Computed values

Task: estimate the r2SCAN meta-GGA result for Rh4Ga3Ge (P4/mmm).
Answer: E_form -0.61 eV per atom

Q: What does MACE-MPA-0 (machine-learned potential) give for Cd2Mg3SSe4 (R3m, no. 160)?
A: The E_form is -1.02 eV per atom.

Task: estimate the HSE06 hybrid DFT result for CsAgO2 (C2/c).
Answer: E_form -0.53 eV per atom

Q: What does MS-PBEl give for FeGeF6 (R-3, no. 148) (remark: doubtful: it includes the strain energy of another functional's geometry)?
A: The E_form is -2.15 eV per atom.